Computed values

beta-Si3N4 in P63/m, O substituting for N (site 1 of 2), 1 in 16
functional: GGA-PBEsol
substitution energy: 1.14 eV